- Si(100)-(2×1), with one NH2 and one H on each dimer, and every NH2 on the same side of the row versus amorphous SiO2 with 4.1 OH per nm², initial uptake of HfCl4 with no inhibitor, precursor at 10 Pa: transition-state theory on r2SCAN+rVV10 (no better than guessing on published processes) (remark: this method missed its lab check on sticking probabilities; first steps on ideal surfaces, not a film's selectivity; one patch of a glass that a learned potential made; the limits are for a further step that takes 1 s or no time; the slab has a lower form; this approach missed its lab check on selectivity; uptake on nitrided Si is rough) lower estimate of log10 of the uptake rate on nitrided Si relative to that on SiO2 at 250 °C -1.6, upper estimate of log10 of the uptake rate on nitrided Si relative to that on SiO2 at 250 °C 0.0